DFT results

Task: estimate the DFT-HSE06 result for NaAu3HfTe4 (P-43m) (+3.6% biaxial strain in the (001) plane).
Answer: volume 32 Å³ per atom

Q: What does LAK give for cubic Sc2RuPd (Fm-3m)?
A: The volume is 18 Å³ per atom.

Task: estimate the BEEF-vdW result for tetragonal CoGaAl (P4_2/mmc).
Answer: volume 15 Å³ per atom

Q: What does DFT-HSE06 give for orthorhombic AgAu2Pb (Cmc2_1) ((100) biaxial strain, ε = -2.25%)?
A: The volume is 21 Å³ per atom.

Q: What does DFT-PBEsol give for rhombohedral PbB2ZrO6 (R-3)?
A: The volume is 12 Å³ per atom.

Q: What does PET-OMat-S (machine-learned potential) give for tetragonal In2AlSe4 (I-42m)?
A: The volume is 31 Å³ per atom.

Q: What does DFT-HSE06 give for trigonal CaV2O6 (P-31m)?
A: The volume is 12 Å³ per atom.

Q: What does SCAN give for rhombohedral AuVO3 (R-3)?
A: The volume is 12 Å³ per atom.